{"formula": "solid Zr(C6H6NO)2(OiPr)2 (C6H6NO has SMILES Cc1cccc([O-])n1)", "case": "hypothetical molecular crystal isostructural with its titanium counterpart, space group P21/c, 8 formula units per primitive cell", "xc": "rev-vdW-DF2", "remark": "this method missed its lab check on differences between like compounds; this functional's sublimation energies depend on the pseudopotentials", "E_sub (no ZPE or thermal corrections) [kJ/mol]": 132.2, "Δ_subH at 298 K (approximated by static Δ_subE − 2RT) [kJ/mol]": 127.3, "energy required to separate the crystal into isolated molecules frozen at their crystal geometry [kJ/mol]": 142.8, "energy of the gas-phase optimised molecule relative to the isolated molecule in its crystal conformation [kJ/mol]": -10.6}
{"formula": "solid Nb(hmds)(CH2tBu)2(C3H9NSi) (CH2tBu has SMILES CC(C)(C)[CH2-], C3H9NSi has SMILES C[Si](C)(C)[N-2])", "case": "hypothetical molecular crystal isostructural with its tantalum counterpart, space group P1̄, 4 formula units per primitive cell", "xc": "r2SCAN-D4//rev-vdW-DF2", "remark": "the same calculation in rev-vdW-DF2 missed its lab check on differences between like compounds", "E_sub (no ZPE or thermal corrections) [kJ/mol]": 113.2, "Δ_subH at 298 K (approximated by static Δ_subE − 2RT) [kJ/mol]": 108.2, "D4 London dispersion contribution to the sublimation energy (no vibrations) [kJ/mol]": 86.9}
{"formula": "sublimation In2(C12H27O4Si)2(Me)4(s) → In2(C12H27O4Si)2(Me)4(g) (C12H27O4Si has SMILES CC(C)(C)O[Si]([O-])(OC(C)(C)C)OC(C)(C)C)", "case": "molecular crystal, space group Pnn2, 2 formula units per primitive cell, hypothetical packing copied from the Al analogue", "xc": "r2SCAN+rVV10//rev-vdW-DF2", "remark": "the same calculation in rev-vdW-DF2 missed its lab check on differences between like compounds; the real compound may be bridged, and far less volatile", "E_sub (no ZPE or thermal corrections) [kJ/mol]": 163.4, "Δ_subH at 298 K (approximated by static Δ_subE − 2RT) [kJ/mol]": 158.4}
{"formula": "solid Al2(tBu)4(C2H5N2)(NH2) (C2H5N2 has SMILES C=N[N-]C)", "case": "molecular crystal, space group P21/c, 4 formula units per primitive cell", "xc": "r2SCAN-D4//rev-vdW-DF2", "remark": "the same calculation in rev-vdW-DF2 missed its lab check on differences between like compounds", "E_sub (no ZPE or thermal corrections) [kJ/mol]": 115.4, "Δ_subH at 298 K (approximated by static Δ_subE − 2RT) [kJ/mol]": 110.5, "D4 London dispersion contribution to the sublimation energy (no vibrations) [kJ/mol]": 79.3}
{"formula": "solid Cr(C9H10O)(CO)3 (C9H10O has SMILES CC1COc2ccccc21)", "case": "molecular crystal in the C2/c structure, primitive cell of 8 formula units", "xc": "r2SCAN-D4//rev-vdW-DF2", "remark": "the same calculation in rev-vdW-DF2 missed its lab check on differences between like compounds", "E_sub (no ZPE or thermal corrections) [kJ/mol]": 107.8, "Δ_subH at 298 K (approximated by static Δ_subE − 2RT) [kJ/mol]": 102.9, "D4 London dispersion contribution to the sublimation energy (no vibrations) [kJ/mol]": 57.5}
{"formula": "the sublimation 1/2 Ga2(CH2SiMe3)4(OSiMe3)2(s) → GaC11H31OSi3(g) (CH2SiMe3 has SMILES C[Si](C)(C)[CH2-])", "case": "molecular crystal, space group P-1, 2 formula units per primitive cell, hypothetical packing copied from the In analogue", "xc": "rev-vdW-DF2", "remark": "this method missed its lab check on differences between like compounds; this functional's sublimation energies depend on the pseudopotentials", "E_sub (no ZPE or thermal corrections) [kJ/mol]": 158.2, "Δ_subH at 298 K (approximated by static Δ_subE − 2RT) [kJ/mol]": 153.2}
{"formula": "solid Tb(diglyme)(hfac)3", "case": "molecular crystal, space group Pna2_1, Z = 4", "xc": "rev-vdW-DF2", "remark": "this method missed its lab check on differences between like compounds; this functional's sublimation energies depend on the pseudopotentials", "E_sub (no ZPE or thermal corrections) [kJ/mol]": 147.2, "Δ_subH at 298 K (approximated by static Δ_subE − 2RT) [kJ/mol]": 142.3, "energy required to separate the crystal into isolated molecules frozen at their crystal geometry [kJ/mol]": 157.2, "energy of the gas-phase optimised molecule relative to the isolated molecule in its crystal conformation [kJ/mol]": -10.0}
{"formula": "the sublimation 1/2 Ca2(C9H21N2O)2(hmds)2(s) → CaC15H39N3OSi2(g) (C9H21N2O has SMILES CCC([O-])(CN(C)C)CN(C)C)", "case": "molecular crystal, space group Pbca, 4 formula units per primitive cell, hypothetical packing copied from the Sr analogue", "xc": "r2SCAN+rVV10//rev-vdW-DF2", "remark": "the same calculation in rev-vdW-DF2 missed its lab check on differences between like compounds", "E_sub (no ZPE or thermal corrections) [kJ/mol]": 219.9, "Δ_subH at 298 K (approximated by static Δ_subE − 2RT) [kJ/mol]": 214.9}
{"formula": "solid Li4Rb4(OtBu)8", "case": "molecular solid, SG P21, 2 f.u./primitive cell", "xc": "rev-vdW-DF2", "remark": "this method missed its lab check on differences between like compounds; this functional's sublimation energies depend on the pseudopotentials", "E_sub (no ZPE or thermal corrections) [kJ/mol]": 170.8, "Δ_subH at 298 K (approximated by static Δ_subE − 2RT) [kJ/mol]": 165.9, "energy required to separate the crystal into isolated molecules frozen at their crystal geometry [kJ/mol]": 181.5, "energy of the gas-phase optimised molecule relative to the isolated molecule in its crystal conformation [kJ/mol]": -10.7}
{"formula": "solid La(C13H28N3)(C5H5)2 (C13H28N3 has SMILES CC(C)N=C([N-]C(C)C)N(C(C)C)C(C)C)", "case": "molecular crystal, space group P21/c, 4 formula units per primitive cell, hypothetical packing copied from the Y analogue", "xc": "r2SCAN-D4//rev-vdW-DF2", "remark": "the same calculation in rev-vdW-DF2 missed its lab check on differences between like compounds", "E_sub (no ZPE or thermal corrections) [kJ/mol]": 125.1, "Δ_subH at 298 K (approximated by static Δ_subE − 2RT) [kJ/mol]": 120.1, "D4 London dispersion contribution to the sublimation energy (no vibrations) [kJ/mol]": 86.4}
{"formula": "solid Cr(C14H16)(CO)3 (C14H16 has SMILES C=C(C)CC1=C(C)Cc2ccccc21)", "case": "molecular crystal in the P21/c structure, primitive cell of 4 formula units", "xc": "r2SCAN+rVV10//rev-vdW-DF2", "remark": "the same calculation in rev-vdW-DF2 missed its lab check on differences between like compounds", "E_sub (no ZPE or thermal corrections) [kJ/mol]": 137.7, "Δ_subH at 298 K (approximated by static Δ_subE − 2RT) [kJ/mol]": 132.7}
{"formula": "solid Co(C13H19N2)2 (C13H19N2 has SMILES CC(C)N=c1cccccc1[N-]C(C)C)", "case": "molecular crystal in the P1̄ structure, primitive cell of 2 formula units", "xc": "rev-vdW-DF2", "remark": "this method missed its lab check on differences between like compounds; this functional's sublimation energies depend on the pseudopotentials", "E_sub (no ZPE or thermal corrections) [kJ/mol]": 161.3, "Δ_subH at 298 K (approximated by static Δ_subE − 2RT) [kJ/mol]": 156.3, "energy required to separate the crystal into isolated molecules frozen at their crystal geometry [kJ/mol]": 169.9, "energy of the gas-phase optimised molecule relative to the isolated molecule in its crystal conformation [kJ/mol]": -8.6}